DFT results

O vacancy decorated with 2 H atoms in the interfacial region of Si$_4$O$_5$N$_2$ on Si(001), 4.7 Å into the a-Si$_4$O$_5$N$_2$ from interface 1 by HSE06 (remark: one site in one model; the defect moves or rebonds away from this site; its rebonding leaves an atom further out short of a bond; the passivant doesn't stay bonded at the defect; not checked against measurements) -> binding energy (positive if bound) relative to 2 free H atoms (charge +2 before and after) 3.50 eV, binding energy (positive if bound) relative to 2 free H atoms (charge +1 before and after) 3.03 eV
a Ga vacancy with added 2 H near the interface of Al2O3 on GaN(0001), 0.8 Å into the GaN from interface 1, the Ga face, (0001), of GaN against Al2O3 by r2SCAN (remark: one site in one model; the defect moves or rebonds away from this site; includes a wider rearrangement of the stack; a broken-symmetry spin state; not checked against measurements) -> binding energy (positive if bound) relative to 2 free H atoms (charge +1 before and after) 8.20 eV
an O vacancy with added 2 H near the interface of Al2O3 on Ga-terminated GaAs(001), 0.1 Å into the amorphous Al2O3 from interface 1, the upper cation-terminated (001) face of GaAs against Al2O3 by HISS (remark: one site in one model; includes a wider rearrangement of the stack; a lower structure may be missing; not checked against measurements) -> binding energy (positive if bound) relative to 2 free H atoms (charge +2 before and after) 3.71 eV, binding energy (positive if bound) relative to 2 free H atoms (Fermi level at mid-gap of GaAs) 3.71 eV